| formula | space group | system | theory | specific surface energy [J/m²] |
|---|---|---|---|---|
| LuNO₂Si | C2/c, monoclinic | (110) facet | DFT-r2SCAN | 1.46 |